First-principles data

At the PBE level, a (11-20)-oriented slab of HfNbC2 (~8 Å thick ({110} of the parent cubic lattice), outermost Nb replaced by V) shows a N(E) within ~0.2 eV of EF of 0.300 states/eV per atom.
At the WC level, the (101) surface of Cu2TlS2 (I4/mmm) (10.7 Å film) shows a N(E) within ~0.2 eV of EF of 0.513 states/eV per atom.
According to PBE, the NbTiGe2 (010) surface (Cmmm) (film thickness 7.2 Å) has a N(E) within ~0.2 eV of EF of 0.771 states/eV per atom.
At the PBE level, the FeB-type hafnium monosilicide (001) surface (film thickness 10.4 Å) shows a N(E) within ~0.2 eV of EF of 0.626 states/eV per atom.
According to PBE, the Pd2BC2 (110) surface (I4/mmm) (film thickness 4.1 Å) has a N(E) within ~0.2 eV of EF of 0.501 states/eV per atom.
According to PBEsol, the (100) surface of PtPdGe2 (Pmn21) (5.5 Å film) has a N(E) within ~0.2 eV of EF of 0.512 states/eV per atom.
According to BLYP, the tantalum (110) surface (Im-3m) (film thickness 13.9 Å) has a N(E) within ~0.2 eV of EF of 1.364 states/eV per atom.
At the r²SCAN level, the NbIrSi (001) surface (Pnma) (film thickness 7.3 Å) shows a N(E) within ~0.2 eV of EF of 0.691 states/eV per atom.
According to r²SCAN, the B1 aluminum arsenide (001) surface (film thickness 10.5 Å) has a N(E) within ~0.2 eV of EF of 0.359 states/eV per atom.
According to PBEsol, the palladium (111) surface (Fm-3m) (film thickness 13.4 Å) has a N(E) within ~0.2 eV of EF of 2.230 states/eV per atom.
At the RPBE level, a (0001)-oriented slab of tungsten disilicide (about 9 Å thick, with tin in place of the outermost silicon) shows a N(E) within ~0.2 eV of EF of 0.712 states/eV per atom.
According to PBE, the (100) surface of GaSb (I-4m2) (13.9 Å film) has a N(E) within ~0.2 eV of EF of 0.450 states/eV per atom.